DD-RSH-CAM run on rock-salt PbS, C atom occupying a Pb lattice site (remark: this charge state isn't settled) finished: shortest C–S bond length, q = +2 = 1.70 Å, off-center displacement of C (charge state +2) = 1.42 Å